Calculated properties

Formula  Space group  Theory  Result
FeCo$_4$Zn$_2$  Cmmm  r2SCAN meta-GGA  EFG tensor eigenvalue V$_{zz}$ for Fe 0.37 ×10²¹ V/m²; asymmetry parameter η of the Fe EFG tensor 0.65; EFG tensor eigenvalue V$_{zz}$ for Zn 1.63 ×10²¹ V/m²; asymmetry parameter η of the Zn EFG tensor 0.46; modulus of the zinc nuclear quadrupole coupling e²Qq/h 4.81 MHz; highest pure quadrupole resonance frequency of zinc 1.39 MHz
ordered Ga$_{1.5}$Al$_{0.5}$O$_3$  P$\bar{1}$  r2SCAN meta-GGA  EFG tensor eigenvalue V$_{zz}$ for Al 0.73 ×10²¹ V/m²; asymmetry parameter η of the Al EFG tensor 0.27; modulus of the aluminum nuclear quadrupole coupling e²Qq/h 2.60 MHz; highest pure quadrupole resonance frequency of aluminum 0.768 MHz
Y$_2$Zn$_2$Sn  P4/mbm  r2SCAN meta-GGA  EFG tensor eigenvalue V$_{zz}$ for Y -9.24 ×10²¹ V/m²; asymmetry parameter η of the Y EFG tensor 0.21; EFG tensor eigenvalue V$_{zz}$ for Zn -6.88 ×10²¹ V/m²; asymmetry parameter η of the Zn EFG tensor 0.67; modulus of the zinc nuclear quadrupole coupling e²Qq/h 20.3 MHz; highest pure quadrupole resonance frequency of zinc 5.67 MHz
CoSbAsO$_6$  P$\bar{3}$1c  r2SCAN+U  EFG tensor eigenvalue V$_{zz}$ for O -12.4 ×10²¹ V/m²; asymmetry parameter η of the O EFG tensor 0.51; modulus of the oxygen nuclear quadrupole coupling e²Qq/h 7.67 MHz; highest pure quadrupole resonance frequency of oxygen 2.20 MHz
Sr2Pd4CuSn3  P-4m2  r2SCAN meta-GGA  EFG tensor eigenvalue V$_{zz}$ for Sr -0.85 ×10²¹ V/m²; asymmetry parameter η of the Sr EFG tensor 0.29; modulus of the strontium nuclear quadrupole coupling e²Qq/h 6.27 MHz; highest pure quadrupole resonance frequency of strontium 1.04 MHz; EFG tensor eigenvalue V$_{zz}$ for Cu 1.70 ×10²¹ V/m²; asymmetry parameter η of the Cu EFG tensor 0.00
Sr$_2$Pd$_2$Zn$_3$  C2/m  r2SCAN meta-GGA  EFG tensor eigenvalue V$_{zz}$ for Sr -6.96 ×10²¹ V/m²; asymmetry parameter η of the Sr EFG tensor 0.40; modulus of the strontium nuclear quadrupole coupling e²Qq/h 51.3 MHz; highest pure quadrupole resonance frequency of strontium 8.44 MHz; EFG tensor eigenvalue V$_{zz}$ for Pd 10.6 ×10²¹ V/m²; asymmetry parameter η of the Pd EFG tensor 0.69
Ti3Ni2Ir  Cmmm  r2SCAN meta-GGA  EFG tensor eigenvalue V$_{zz}$ for Ni -0.57 ×10²¹ V/m²; asymmetry parameter η of the Ni EFG tensor 0.69; modulus of the nickel nuclear quadrupole coupling e²Qq/h 2.23 MHz; highest pure quadrupole resonance frequency of nickel 1.20 MHz
Au$_3$NbTe$_2$Se$_2$  Cmm2  r2SCAN+rVV10  EFG tensor eigenvalue V$_{zz}$ for Nb 2.06 ×10²¹ V/m²; asymmetry parameter η of the Nb EFG tensor 0.53; modulus of the niobium nuclear quadrupole coupling e²Qq/h 15.9 MHz; highest pure quadrupole resonance frequency of niobium 2.59 MHz; EFG tensor eigenvalue V$_{zz}$ for Te -10.3 ×10²¹ V/m²; asymmetry parameter η of the Te EFG tensor 0.03
NaCaP$_3$O$_9$  P$\bar{1}$  r2SCAN meta-GGA  EFG tensor eigenvalue V$_{zz}$ for Na -0.97 ×10²¹ V/m²; asymmetry parameter η of the Na EFG tensor 0.79; modulus of the sodium nuclear quadrupole coupling e²Qq/h 2.44 MHz; highest pure quadrupole resonance frequency of sodium 1.34 MHz; EFG tensor eigenvalue V$_{zz}$ for Ca 2.20 ×10²¹ V/m²; asymmetry parameter η of the Ca EFG tensor 0.39
CoNi$_6$Cu$_2$  P$\bar{6}$m2  r2SCAN meta-GGA  EFG tensor eigenvalue V$_{zz}$ for Co 2.74 ×10²¹ V/m²; asymmetry parameter η of the Co EFG tensor 0.00; modulus of the cobalt nuclear quadrupole coupling e²Qq/h 27.8 MHz; highest pure quadrupole resonance frequency of cobalt 5.97 MHz; EFG tensor eigenvalue V$_{zz}$ for Cu -0.35 ×10²¹ V/m²; asymmetry parameter η of the Cu EFG tensor 0.00
orthorhombic caesium lead bromide  -  r2SCAN+rVV10  EFG tensor eigenvalue V$_{zz}$ for Cs 3.70 ×10²¹ V/m²; asymmetry parameter η of the Cs EFG tensor 0.86; modulus of the cesium nuclear quadrupole coupling e²Qq/h 0.307 MHz; highest pure quadrupole resonance frequency of cesium 0.061 MHz; EFG tensor eigenvalue V$_{zz}$ for Pb -11.1 ×10²¹ V/m²; asymmetry parameter η of the Pb EFG tensor 0.74
C$_8$H$_{11}$ClCuN$_2$O$_3$S  P$\bar{1}$  r2SCAN+rVV10  EFG tensor eigenvalue V$_{zz}$ for Cu -12.4 ×10²¹ V/m²; asymmetry parameter η of the Cu EFG tensor 0.07; modulus of the copper nuclear quadrupole coupling e²Qq/h 65.9 MHz; highest pure quadrupole resonance frequency of copper 33.0 MHz; EFG tensor eigenvalue V$_{zz}$ for S 3.05 ×10²¹ V/m²; asymmetry parameter η of the S EFG tensor 0.53
Ba2SrMg9  R-3m  r2SCAN meta-GGA  EFG tensor eigenvalue V$_{zz}$ for Ba -3.16 ×10²¹ V/m²; asymmetry parameter η of the Ba EFG tensor 0.00; modulus of the barium nuclear quadrupole coupling e²Qq/h 18.0 MHz; highest pure quadrupole resonance frequency of barium 9.01 MHz; EFG tensor eigenvalue V$_{zz}$ for Sr 1.70 ×10²¹ V/m²; asymmetry parameter η of the Sr EFG tensor 0.00
Y$_2$RuSnC  P4/mmm  r2SCAN meta-GGA  EFG tensor eigenvalue V$_{zz}$ for Y -14.1 ×10²¹ V/m²; asymmetry parameter η of the Y EFG tensor 0.63; EFG tensor eigenvalue V$_{zz}$ for Ru -19.6 ×10²¹ V/m²; asymmetry parameter η of the Ru EFG tensor 0.00; modulus of the ruthenium nuclear quadrupole coupling e²Qq/h 218 MHz; highest pure quadrupole resonance frequency of ruthenium 65.4 MHz
C$_{17}$H$_{17}$BrO$_5$  P2$_1$  r2SCAN+rVV10  EFG tensor eigenvalue V$_{zz}$ for Br 73.1 ×10²¹ V/m²; asymmetry parameter η of the Br EFG tensor 0.07; modulus of the bromine nuclear quadrupole coupling e²Qq/h 546 MHz; highest pure quadrupole resonance frequency of bromine 273 MHz
NiNb2O6  C2/m  r2SCAN+U  EFG tensor eigenvalue V$_{zz}$ for Ni 1.58 ×10²¹ V/m²; asymmetry parameter η of the Ni EFG tensor 0.20; modulus of the nickel nuclear quadrupole coupling e²Qq/h 6.20 MHz; highest pure quadrupole resonance frequency of nickel 3.12 MHz
Sc4MgZnAl2  R-3m  r2SCAN meta-GGA  EFG tensor eigenvalue V$_{zz}$ for Mg -0.31 ×10²¹ V/m²; asymmetry parameter η of the Mg EFG tensor 0.00; modulus of the magnesium nuclear quadrupole coupling e²Qq/h 1.48 MHz; highest pure quadrupole resonance frequency of magnesium 0.445 MHz; EFG tensor eigenvalue V$_{zz}$ for Zn 0.75 ×10²¹ V/m²; asymmetry parameter η of the Zn EFG tensor 0.00
Ti$_3$Mn$_4$P$_4$  Immm  r2SCAN meta-GGA  EFG tensor eigenvalue V$_{zz}$ for Mn 0.32 ×10²¹ V/m²; asymmetry parameter η of the Mn EFG tensor 0.53; modulus of the manganese nuclear quadrupole coupling e²Qq/h 2.52 MHz; highest pure quadrupole resonance frequency of manganese 0.720 MHz
ZrPdGa$_2$  P4/mmm  r2SCAN meta-GGA  EFG tensor eigenvalue V$_{zz}$ for Zr 1.81 ×10²¹ V/m²; asymmetry parameter η of the Zr EFG tensor 0.00; modulus of the zirconium nuclear quadrupole coupling e²Qq/h 7.71 MHz; highest pure quadrupole resonance frequency of zirconium 2.31 MHz; EFG tensor eigenvalue V$_{zz}$ for Pd -0.52 ×10²¹ V/m²; asymmetry parameter η of the Pd EFG tensor 0.00
BaCaBi$_3$  Pnna  r2SCAN+rVV10  EFG tensor eigenvalue V$_{zz}$ for Ba 3.21 ×10²¹ V/m²; asymmetry parameter η of the Ba EFG tensor 0.55; modulus of the barium nuclear quadrupole coupling e²Qq/h 18.3 MHz; highest pure quadrupole resonance frequency of barium 9.62 MHz; EFG tensor eigenvalue V$_{zz}$ for Ca 1.25 ×10²¹ V/m²; asymmetry parameter η of the Ca EFG tensor 0.45
Hf$_2$Fe$_3$Si  P6$_3$/mmc  r2SCAN meta-GGA  EFG tensor eigenvalue V$_{zz}$ for Si -1.69 ×10²¹ V/m²; asymmetry parameter η of the Si EFG tensor 0.00
Hf2ZrNi4As4  Pm  r2SCAN meta-GGA  EFG tensor eigenvalue V$_{zz}$ for Zr -2.96 ×10²¹ V/m²; asymmetry parameter η of the Zr EFG tensor 0.73; modulus of the zirconium nuclear quadrupole coupling e²Qq/h 12.6 MHz; highest pure quadrupole resonance frequency of zirconium 3.49 MHz
Zr$_2$Co$_5$AlB$_2$  P4/mbm  r2SCAN meta-GGA  EFG tensor eigenvalue V$_{zz}$ for Zr -5.68 ×10²¹ V/m²; asymmetry parameter η of the Zr EFG tensor 0.77; modulus of the zirconium nuclear quadrupole coupling e²Qq/h 24.2 MHz; highest pure quadrupole resonance frequency of zirconium 6.64 MHz; EFG tensor eigenvalue V$_{zz}$ for Al 1.04 ×10²¹ V/m²; asymmetry parameter η of the Al EFG tensor 0.00
V6CoGe  Pm-3  r2SCAN meta-GGA  EFG tensor eigenvalue V$_{zz}$ for V -3.30 ×10²¹ V/m²; asymmetry parameter η of the V EFG tensor 0.82; modulus of the vanadium nuclear quadrupole coupling e²Qq/h 4.15 MHz; highest pure quadrupole resonance frequency of vanadium 0.825 MHz; EFG tensor eigenvalue V$_{zz}$ for Co 1.14 ×10²¹ V/m²; asymmetry parameter η of the Co EFG tensor 0.42